First-principles data

[r2SCAN meta-GGA] Cs2Pb(SO4)2 in R-3m: energy above the convex hull = 11 meV/atom, crystal binding energy relative to isolated atoms = 4.35 eV per atom, D_calc = 5.05 g/cm³, E_form (SOC) = -1.793 eV per atom
[r2SCAN meta-GGA] La2Zn3Ga4Sn in P-4m2: total DOS at the Fermi energy calculated with SOC = 0.22 per eV per atom